Computed values

Formula & Space group & Method & Remark & Energy of mixing from CsSrCl3 and RbSrCl3 in the P4/mbm structure [meV/atom] \\
\hline
CsRbSr$_2$Cl$_6$ & Cmmm & PBEsol+D3(BJ) & doubtful: the cell and its end members may not have kept one structure & 1.226 \\